Computed values

antipolar orthorhombic (Pbca) HfO2 with Ti on 12.5% of the cation sites, clamped to the polar phase's (001) plane at +2% biaxial strain, in its own lowest orientation, one quasi-random Hf28Ti4O64 cell
functional: DFT (LDA)
remark: not checked against measurements
shortest pseudocubic lattice parameter: 4.835 Å
bpc (apc ≤ bpc ≤ cpc): 5.036 Å
longest pseudocubic axis: 5.259 Å

In-doped polar orthorhombic ZrO2 (Pca2₁) with In on 6.25% of cation sites and charge-compensating vacancies on 1.56% of O sites, epitaxial constraint: polar phase (111), biaxial strain 0%, orientation of lowest energy for this phase, 1 SQS, Zr30In2O63
functional: DFT-PBEsol
remark: not checked against measurements
shortest pseudocubic lattice parameter: 5.059 Å
bpc (apc ≤ bpc ≤ cpc): 5.085 Å
longest pseudocubic axis: 5.265 Å

(Al, Ta):HfO2, antipolar orthorhombic Pbca, Al/(all cations) = 6.25%, Ta/(all cations) = 6.25%, epitaxial constraint: polar phase (001), biaxial strain +2%, orientation of lowest energy for this phase, 1 SQS, Hf28Al2Ta2O64
functional: DFT-PBEsol
remark: not checked against measurements
shortest pseudocubic lattice parameter: 4.880 Å
bpc (apc ≤ bpc ≤ cpc): 5.080 Å
longest pseudocubic axis: 5.334 Å

Sn-doped antipolar orthorhombic Pbca HfO2 with 6.25% of the cation sites occupied by Sn, epitaxial constraint: polar phase (111), biaxial strain 0%, orientation of lowest energy for this phase, 1 SQS, Hf30Sn2O64
functional: DFT-PBEsol
remark: not checked against measurements
shortest pseudocubic lattice parameter: 5.001 Å
bpc (apc ≤ bpc ≤ cpc): 5.048 Å
longest pseudocubic axis: 5.224 Å

(Al, Ta):Hf0.5Zr0.5O2, antipolar orthorhombic Pbca, Al/(all cations) = 6.25%, Ta/(all cations) = 6.25%, epitaxial constraint: polar phase (001), biaxial strain 0%, orientation of lowest energy for this phase, 1 SQS, Hf14Zr14Al2Ta2O64
functional: DFT-PBEsol
remark: not checked against measurements
shortest pseudocubic lattice parameter: 4.969 Å
bpc (apc ≤ bpc ≤ cpc): 4.996 Å
longest pseudocubic axis: 5.243 Å

(La, H)-codoped Pbcn HfO2 with 3.12% of the cations replaced by La and 1.56% of the anions by H, stress-free, Hf31LaO63H SQS supercell, one configuration
functional: DFT (LDA)
remark: not checked against measurements
shortest pseudocubic lattice parameter: 4.917 Å
bpc (apc ≤ bpc ≤ cpc): 5.146 Å
longest pseudocubic axis: 5.614 Å

Sc:HfO2 in the non-polar Pbcn phase, with Sc on 6.25% of cation sites and compensating V_O on 1.56% of O sites, epitaxial constraint: polar phase (001), biaxial strain -1%, orientation of lowest energy for this phase, 1 SQS, Hf30Sc2O63
functional: DFT-r2SCAN
remark: not checked against measurements
shortest pseudocubic lattice parameter: 4.980 Å
bpc (apc ≤ bpc ≤ cpc): 5.188 Å
longest pseudocubic axis: 5.675 Å

(Al, P):HfO2, antipolar orthorhombic Pbca, Al/(all cations) = 3.12%, P/(all cations) = 3.12%, stress-free, Hf30AlPO64 SQS supercell, one configuration
functional: DFT (LDA)
remark: not checked against measurements
shortest pseudocubic lattice parameter: 4.943 Å
bpc (apc ≤ bpc ≤ cpc): 5.005 Å
longest pseudocubic axis: 5.168 Å

antipolar Pbca-HfO2 with 12.5% of the host cations replaced by aluminum and 3.12% of the oxygen sites left vacant to compensate, epitaxial constraint: polar phase (001), biaxial strain +2%, orientation of lowest energy for this phase, 1 SQS, Hf28Al4O62
functional: DFT-r2SCAN
remark: not checked against measurements
shortest pseudocubic lattice parameter: 4.901 Å
bpc (apc ≤ bpc ≤ cpc): 5.082 Å
longest pseudocubic axis: 5.383 Å

P21/c Hf0.75Zr0.25O2 with 12.5% of the cations replaced by Gd, charge-balanced by O vacancies at 3.12% site concentration, stress-free, Hf21Zr7Gd4O62 SQS supercell, one configuration
functional: DFT-r2SCAN
remark: not checked against measurements
shortest pseudocubic lattice parameter: 5.177 Å
bpc (apc ≤ bpc ≤ cpc): 5.224 Å
longest pseudocubic axis: 5.337 Å

antipolar orthorhombic (Pbca) HfO2 with Be on 3.12% of the cation sites and compensating vacancies on 1.56% of the O sites, clamped to the polar phase's (111) plane at -2% biaxial strain, in its own lowest orientation, one quasi-random Hf31BeO63 cell
functional: DFT-r2SCAN
remark: not checked against measurements
shortest pseudocubic lattice parameter: 4.986 Å
bpc (apc ≤ bpc ≤ cpc): 5.012 Å
longest pseudocubic axis: 5.194 Å

Ti-doped antipolar orthorhombic Pbca ZrO2 with 12.5% of the cation sites occupied by Ti, epitaxial constraint: polar phase (001), biaxial strain 0%, orientation of lowest energy for this phase, 1 SQS, Zr28Ti4O64
functional: DFT (LDA)
remark: not checked against measurements
shortest pseudocubic lattice parameter: 4.946 Å
bpc (apc ≤ bpc ≤ cpc): 4.971 Å
longest pseudocubic axis: 5.186 Å

P42/nmc tetragonal HfO2, Ag on 6.25% of cation sites, compensating O vacancies on 4.69% of O sites, stress-free, Hf30Ag2O61 SQS supercell, one configuration
functional: DFT-PBEsol
remark: not checked against measurements; the tetragonal cell is distorted, and is tetragonal only on average
shortest pseudocubic lattice parameter: 5.081 Å
bpc (apc ≤ bpc ≤ cpc): 5.085 Å
longest pseudocubic axis: 5.124 Å

(Al, H)-codoped Pbcn Hf0.5Zr0.5O2 with 3.12% of the cations replaced by Al and 1.56% of the anions by H, stress-free, Zr16Hf15AlO63H SQS supercell, one configuration
functional: DFT-r2SCAN
remark: not checked against measurements
shortest pseudocubic lattice parameter: 4.942 Å
bpc (apc ≤ bpc ≤ cpc): 5.210 Å
longest pseudocubic axis: 5.713 Å

antipolar orthorhombic (Pbca) ZrO2, clamped to the polar phase's (101) plane at +2% biaxial strain, in its own lowest orientation
functional: DFT-r2SCAN
remark: not checked against measurements
shortest pseudocubic lattice parameter: 5.078 Å
bpc (apc ≤ bpc ≤ cpc): 5.173 Å
longest pseudocubic axis: 5.303 Å

La-doped polar orthorhombic ZrO2 (Pca2₁) with La on 6.25% of cation sites and charge-compensating vacancies on 1.56% of O sites, epitaxial constraint: polar phase (001), biaxial strain +3%, orientation of lowest energy for this phase, 1 SQS, Zr30La2O63
functional: DFT-PBEsol
remark: not checked against measurements
shortest pseudocubic lattice parameter: 4.988 Å
bpc (apc ≤ bpc ≤ cpc): 5.228 Å
longest pseudocubic axis: 5.443 Å